Simulation summary

At the r²SCAN with semicore states level, an O atom (bonded to 2 In and 2 Ga at 1.89 to 2.31 Å) in non-crystalline InGaZnO$_{4}$ (pristine, quenched model 2) (remark: such values missed their lab check; a learned potential made the glass) shows a ¹⁷O QCC (C_Q) of -2.37 MHz.